DFT results

- Ti3Bi (space group C2/c), Hf substituting for Ti (10-fold site), 1 in 24: r²SCAN density of states N(E) averaged over approximately E_F ± 0.4 eV 0.991 states/eV per atom
- Sc6AlN7 (space group C2/m): LDA (remark: doubtful: the gap is so narrow that the bands may be crossed or inverted) computed E_g^dir 0.652 eV
- O₂Ru (space group No. 12), (110) surface plane, 9.0 Å thick film: GGA-PBEsol electron work function 4.57 eV [measured: O2Ru (P42/mnm): work function = 4.9 eV]
- Al₂CN₅Ti₈ (space group No. 164), Ga on the Al site (GaAl), 16.7% Ga substitution: r²SCAN a-axis length 2.992 Å, length of lattice vector c 23.38 Å, average bond length at the dopant site (12 nearest neighbors) 2.897 Å, atomic volume change ΔΩ/Ω_0 -0.152 %
- Al₅As₅InP (space group No. 146): HSE volume per atom 23.3 Å^3/atom
- Bi₃Ca₂Zn₂ (space group No. 2), Pb on the Bi site (PbBi) (next to 1 Bi, 6 Ca and 1 Zn), substituted fraction x = 1/12: LDA density of states N(E) averaged over approximately E_F ± 0.4 eV 0.193 states/eV per atom
- MoNb₅Sn₂ (space group No. 115): r²SCAN density of states N(E) averaged over approximately E_F ± 0.4 eV 0.947 states/eV per atom
- BLaMn₂Si₂ (space group No. 123), Ga on the B site (GaB), substituted fraction x = 1/4: HSE (remark: doubtful: it includes the strain energy of another functional's geometry) substitution energy -3.53 eV
- Si₅Sn₂ (space group No. 1), Ge on the Si site (GeSi) (site 7 of 10), substituted fraction x = 1/20: GGA-PBEsol substitution energy -0.01 eV
- Na2AcYS4 (space group P2/m), neutral Ac vacancy, 32-atom cell: AM05 computed width of the largest electronic gap close to E_F 2.284 eV, computed E_gap (HOMO-LUMO) 0.000 eV
- Cs₂PbSn₂Te₄ (space group No. 12): PBEsol+D3 electron band mass 0.25 mₑ
- BaSiTe₃ (space group No. 2), (100) surface plane, 5.6 Å thick film: GGA-PBEsol specific surface energy 0.12 J m-2
- V₃W (space group No. 63), (001) surface plane, 8.5 Å thick film: PET-OMAD-S (machine-learned potential) specific surface energy 2.76 J m-2
- AlB2-type B₂Mn, Cu on the Mn site (CuMn), substituted fraction x = 1/8: LDA (remark: doubtful: it includes the strain energy of another functional's geometry) substitution energy 2.77 eV
- CaPt5Sb (space group P-1), neutral Ca vacancy (18-fold site), 42-atom cell: GGA-PBEsol mean radial displacement of the defect's first coordination shell (positive outward) 0.025 Å, largest atomic shift in the host crystal 0.262 Å
- Al₅CoRu₄ (space group No. 123), (110) surface plane, 8.3 Å thick film: r2SCAN+rVV10 density of states N(E) averaged over approximately E_F ± 0.2 eV 0.880 states/eV per atom